First-principles data

At the r2SCAN with HSE06 band edges level, O-site Cl in ScTeO3F (Pnna, orthorhombic) (Wyckoff position 8e at (0.05, 0.16, 0.35)) shows a (1+/0) level relative to the valence band maximum of 2.77 eV, a (1+/0) level's depth below the conduction band minimum of 1.82 eV, a (0/1-) level relative to the valence band maximum of 2.86 eV and a (0/1-) level's depth below the conduction band minimum of 1.73 eV.

At the r2SCAN meta-GGA level, a random alloy of Ba0.9Ca0.1MoO4 (I41/a) shows a formation energy from the elements of -2.75 eV per atom.